First-principles data

[DFT-r2SCAN] Mg₅Rh₄Ga₂ [P-1, #2]: C11 = 215 GPa, C12 = 50.4 GPa, C13 = 63.7 GPa, C22 = 184 GPa, C23 = 87.6 GPa, C33 = 172 GPa
[r²SCAN+rVV10] C₂₀H₂₄N₆NiO₄ [P-1, #2]: C11 = 18.0 GPa, C12 = 10.4 GPa, C13 = 12.3 GPa, C22 = 32.7 GPa, C23 = 11.4 GPa, C33 = 14.3 GPa